DFT results

We ran LAK on r²SCAN geometries on a Ga atom (neighbours O at 1.85, 1.86, 1.86 and 1.86 Å; nearest metal In at 2.97 Å; 3.5 Å from the defect) at an O vacancy holding one H (charge 0; as H on metal; the missing O was bonded to 1 In, 1 Ga and 1 Zn; nearest metals In at 2.1 Å, Zn at 2.1 Å, Ga at 3.0 Å, Ga at 3.5 Å and Zn at 3.7 Å) in low-density a-InGaZnO4 (ρ = 4.75 g/cm³) (remark: a learned potential made the glass; this form is never the stable one in HSE06) and found that its s-orbital spin population in the atom's PAW sphere is 0.003 electrons, its on-site p spin magnetisation within the PAW radius is -0.001 electrons and its d-orbital spin population in the atom's PAW sphere is 0.002 electrons.
We ran LAK on r²SCAN geometries on an H atom (neighbours Ga at 1.66 Å (which has 4 O), In at 2.17 Å (4 O); nearest O at 2.38 and 2.51 Å) at an O vacancy with one H 2.2 Å away (charge 0; as H on metal; the missing O was bonded to 2 Ga and 1 Zn; the metals nearest to the vacant site are Ga at 1.9 Å, Zn at 2.5 Å, Ga at 2.7 Å, Zn at 3.1 Å and Zn at 3.2 Å) in amorphous 1:1:2 indium-gallium-zinc oxide (remark: a learned potential made the glass; this form is never the stable one in HSE06) and found that its s-orbital spin population in the atom's PAW sphere is 0.005 electrons.
We ran LAK on r²SCAN geometries on a Ga atom (neighbours O at 1.82, 1.84 and 1.88 Å; nearest metal Zn at 2.64 Å; 2.6 Å from the defect) with the most spin in its sphere at an O vacancy holding one H (charge 0; as H on metal; the missing O was bonded to 2 Ga and 2 Zn; nearest metals Ga at 1.8 Å, Zn at 1.8 Å, Zn at 2.5 Å, Ga at 2.6 Å and Zn at 3.3 Å) in amorphous 1:1:4 indium-gallium-zinc oxide (remark: a learned potential made the glass; it may ionize in a larger cell; this form is never the stable one in HSE06) and found that its s-orbital spin population in the atom's PAW sphere is 0.078 electrons, its on-site p spin magnetisation within the PAW radius is 0.091 electrons and its d-orbital spin population in the atom's PAW sphere is 0.014 electrons.
When a Ga atom (neighbours O at 1.86, 1.99, 2.02 and 2.03 Å; nearest metal Ga at 2.92 Å; 1.67 Å from the defect) with the most spin in its sphere at an O vacancy holding one H (charge 0; as H on metal; the missing O was bonded to 3 Ga; nearest metals Ga at 1.5 Å, Ga at 1.7 Å, Ga at 2.7 Å, Ga at 2.8 Å and Ga at 3.4 Å) in Ga2O3 with an amorphous structure is calculated with HSE06 on r²SCAN geometries (remark: a learned potential made the glass; this form is never the stable one in HSE06), the s-orbital spin population in the atom's PAW sphere is 0.129 electrons, the on-site p spin magnetisation within the PAW radius is 0.106 electrons and the d-orbital spin population in the atom's PAW sphere is 0.011 electrons.
When an H atom (neighbours Zn at 1.59 Å (which has 3 O), In at 1.86 Å (4 O); nearest O at 2.27 and 2.51 Å) at an O vacancy with one H 2.9 Å away (charge 0; as H on metal; the missing O was bonded to 3 In and 1 Zn; the metals nearest to the vacant site are In at 2.1 Å, In at 2.2 Å, Zn at 2.3 Å, In at 2.3 Å and In at 3.6 Å) in amorphous 4:1:1 indium-gallium-zinc oxide is calculated with r2SCAN (remark: a learned potential made the glass; it may ionize in a larger cell; this form is never the stable one in HSE06), the s-orbital spin population in the atom's PAW sphere is 0.008 electrons.
When an O atom (neighbours Ga at 1.87 Å (which has 3 O), Zn at 1.87 Å (4 O), Zn at 1.96 Å (4 O); 3.17 Å from the defect) at an O vacancy holding one H (charge 0; as H on metal; the missing O was bonded to 3 Ga; nearest metals Ga at 1.7 Å, Ga at 2.0 Å, Ga at 2.0 Å, Zn at 3.5 Å and Ga at 3.5 Å) in amorphous gallium zinc oxide with an atomic Ga:Zn ratio of 2:1 is calculated with LAK on r²SCAN geometries (remark: a learned potential made the glass; this form is never the stable one in HSE06), the s-orbital spin population in the atom's PAW sphere is 0.008 electrons and the on-site p spin magnetisation within the PAW radius is 0.070 electrons.
We ran HSE06 on r²SCAN geometries on a Zn atom (neighbours O at 1.97 and 1.97 Å; H at 1.62 Å; nearest metal Ga at 2.74 Å; 1.22 Å from the defect) at an O vacancy holding one H (charge 0; as H on metal; the missing O was bonded to 1 Ga and 2 Zn; nearest metals Zn at 1.2 Å, Ga at 1.7 Å, Zn at 2.5 Å, Zn at 3.3 Å and Ga at 3.4 Å) in amorphous Ga-Zn oxide (Ga:Zn = 1:2) (remark: a learned potential made the glass; it may ionize in a larger cell; this form is never the stable one in HSE06) and found that its s-orbital spin population in the atom's PAW sphere is 0.012 electrons, its on-site p spin magnetisation within the PAW radius is 0.053 electrons and its d-orbital spin population in the atom's PAW sphere is 0.015 electrons.
When an O atom (neighbours Ga at 1.84 Å (which has 3 O), Ga at 1.88 Å (4 O), Zn at 2.01 Å (3 O); 2.56 Å from the defect) at an O vacancy holding one H (charge 0; as H on metal; the missing O was bonded to 2 Ga and 2 Zn; nearest metals Zn at 1.8 Å, Ga at 2.1 Å, Zn at 2.6 Å, Ga at 2.8 Å and Zn at 3.1 Å) in amorphous gallium zinc oxide with an atomic Ga:Zn ratio of 1:1 is calculated with HSE06 on r²SCAN geometries (remark: a learned potential made the glass; it may ionize in a larger cell; this form is never the stable one in HSE06), the s-orbital spin population in the atom's PAW sphere is 0.009 electrons and the on-site p spin magnetisation within the PAW radius is 0.042 electrons.
When an In atom (neighbours O at 2.14, 2.18, 2.19 and 2.21 Å; H at 1.88 Å; nearest metal In at 3.10 Å; 1.88 Å from the defect) at an O vacancy with one H 3.5 Å away (charge 0; as H on metal; the missing O was bonded to 3 In; the metals nearest to the vacant site are In at 2.0 Å, In at 2.3 Å, In at 2.5 Å, In at 2.8 Å and Zn at 3.4 Å) in amorphous 5:1:6 indium-gallium-zinc oxide is calculated with LAK on r²SCAN geometries (remark: a learned potential made the glass; it may ionize in a larger cell; this form is never the stable one in HSE06), the s-orbital spin population in the atom's PAW sphere is 0.003 electrons, the on-site p spin magnetisation within the PAW radius is 0.004 electrons and the d-orbital spin population in the atom's PAW sphere is 0.003 electrons.
We ran r2SCAN on an O atom (neighbours Ga at 1.90 Å (which has 3 O), Ga at 1.92 Å (4 O), Ga at 1.95 Å (5 O); 6.61 Å from the defect) at an O vacancy (charge +1; the missing O was bonded to 4 Ga; nearest metals Ga at 1.8 Å, Ga at 2.0 Å, Ga at 2.2 Å, Ga at 2.4 Å and Ga at 3.0 Å) in amorphous gallium zinc oxide with an atomic Ga:Zn ratio of 5:1 (remark: a learned potential made the glass; this form is never the stable one in HSE06) and found that its s-orbital spin population in the atom's PAW sphere is 0.010 electrons and its on-site p spin magnetisation within the PAW radius is 0.059 electrons.
When an In atom (neighbours O at 2.09, 2.10, 2.14, 2.26 and 2.35 Å; nearest metal Ga at 3.08 Å; 2.47 Å from the defect) at an O vacancy holding one H (charge 0; as H on metal; the missing O was bonded to 1 In and 2 Ga; nearest metals Ga at 1.8 Å, Ga at 1.9 Å, In at 2.5 Å, In at 3.3 Å and Ga at 3.4 Å) in amorphous In-Ga oxide (In:Ga = 1:2) is calculated with LAK on r²SCAN geometries (remark: a learned potential made the glass; this form is never the stable one in HSE06), the s-orbital spin population in the atom's PAW sphere is 0.020 electrons, the on-site p spin magnetisation within the PAW radius is 0.030 electrons and the d-orbital spin population in the atom's PAW sphere is 0.010 electrons.
When a Zn atom (neighbours O at 1.87, 1.94 and 2.00 Å; nearest metal In at 2.96 Å; 2.36 Å from the defect) at an O vacancy with one H 2.7 Å away (charge 0; as H on metal; the missing O was bonded to 3 In; the metals nearest to the vacant site are In at 1.7 Å, Zn at 2.4 Å, In at 2.5 Å, Zn at 2.5 Å and Zn at 3.2 Å) in amorphous indium zinc oxide with an atomic In:Zn ratio of 2:1 is calculated with r2SCAN (remark: a learned potential made the glass; the structure isn't a minimum in HSE06; it may ionize in a larger cell; this form is never the stable one in HSE06), the s-orbital spin population in the atom's PAW sphere is -0.003 electrons, the on-site p spin magnetisation within the PAW radius is 0.009 electrons and the d-orbital spin population in the atom's PAW sphere is 0.018 electrons.